First-principles data

Q: What does HISS give for a vacancy on the O sublattice paired with a vacancy on the O sublattice (VO–VO) in alpha-Al₂O₃ (net spin 0 μB at charge +2 and 1 μB at charge +1)?
A: The ΔQ in the one-dimensional configuration coordinate diagram (+2/+1) is 1.47 amu^½ Å and the maximum displacement of any atom between the q = +2 and q = +1 geometries is 0.13 Å.